| Crystal | Space group | Functional | Result |
|---|---|---|---|
| Ca4Cu3Am2O8Cl4 | I4/mmm, #139 | r2SCAN+U+rVV10 | magnitude of the Am spin magnetic moment with spin-orbit coupling 5.05 μB |
| NpIn7 | Fm-3m, #225 | DFT-r2SCAN | magnitude of the Np spin magnetic moment with spin-orbit coupling 3.73 μB |